Computed values

Task: estimate the ωB97X-D3(BJ) result for gaseous PtH2 (name: platinum dihydride).
Answer: central atom–ligand distance d(Pt–H) 1.512 Å and H-Pt-H bond angle 85 degrees